Computed values

## one Ir atom on free-standing monolayer 1H-TaS2 with one S vacancy in the upper face
rev-vdW-DF2 results
remark: not checked against measurements; from below, a trap on the path costs more to leave
activation energy for passing through the sheet from above, starting from the landing site: 2.47 eV
ΔE‡ for upward passage through the sheet, relative to the landing site on the lower face: 1.04 eV

## Bi adatom on free-standing 1L 1H-MoS2 with one top-face S atom exchanged for O
rev-vdW-DF2 on r²SCAN+rVV10 geometries results
remark: not checked against measurements; assumes that the spin changes freely
activation energy for passing through the sheet from above, starting from the landing site: 7.10 eV
ΔE‡ for upward passage through the sheet, relative to the landing site on the lower face: 6.94 eV

## one Ru atom on free-standing graphene with a trivacancy
r²SCAN+rVV10 results
remark: not checked against measurements; leaving the opening costs more
penetration barrier through the sheet from the landing site: 0.24 eV

## one Ti atom on free-standing graphene with a four-atom hole (one C and its three neighbours) whose 6 rim atoms each carry one H
RPBE on r²SCAN+rVV10 geometries results
remark: not checked against measurements; leaving the opening costs more
penetration barrier through the sheet from the landing site: 0.38 eV
barrier to cross the sheet from its most stable binding site: 0.30 eV

## one Sn atom on free-standing monolayer 1H-MoS2 with a 21.8° tilt boundary of pentagons and heptagons, with S-S bonds
r²SCAN+rVV10 results
remark: not checked against measurements; the top is a crossing of two electronic states; assumes that the spin changes freely
penetration barrier through the sheet from the landing site: 1.81 eV

## single sodium atom on free-standing graphene with a divacancy whose 4 rim carbons each carry one H
r²SCAN+rVV10 results
remark: not checked against measurements
penetration barrier through the sheet from the landing site: 2.04 eV

## one Mo atom on a freestanding ML h-BN membrane with a single N-site vacancy (V_N)
r²SCAN+rVV10 results
remark: not checked against measurements; assumes that the spin changes freely
activation energy for passing through the sheet from above, starting from the landing site: 3.17 eV
ΔE‡ for upward passage through the sheet, relative to the landing site on the lower face: 3.17 eV

## isolated Ag atom on substrate-free 1H-MoS2 single layer with a through-thickness S divacancy, one S atom missing from each face at the same lateral site
HSE06+rVV10 on r²SCAN+rVV10 geometries results
remark: not checked against measurements
penetration barrier through the sheet from the landing site: 4.00 eV